crystal  space group  case  functional  result
tetragonal rutile tin dioxide  -  Zn-Sb pair (Zn(Sn)–Sb(Sn)), 0 charge state, S = 1/2, symmetry close to Cs  DFT-HSE06  total spin population on the O atoms 1.02 electrons; total spin population on the Sb atoms 0.00 electrons; total spin population on the Sn atoms -0.01 electrons; total spin population on the Zn atoms 0.00 electrons
monoclinic ZrO2  P21/c  Si on Zr's site next to a vacancy of O, charge -1, spin 1/2, on the O site with 3 Zr at a mean 2.09 Å, about C1 symmetry  PBEsol on HSE06 geometries  total spin population on the O atoms 0.26 electrons; total spin population on the Si atoms 0.45 electrons; total spin population on the Zr atoms 0.29 electrons